Computed values

formula  symmetry  theory  result
CrRuAl$_{3}$  #63  r2SCAN meta-GGA  formation energy -0.5 eV per atom
LiPtSb  #131  r2SCAN meta-GGA  volume 20 Å³ per atom
CoCuGa3  P3m1  r2SCAN meta-GGA  volume 14 Å³ per atom
Ru7Si8  P1  r2SCAN meta-GGA  formation energy -0.6 eV per atom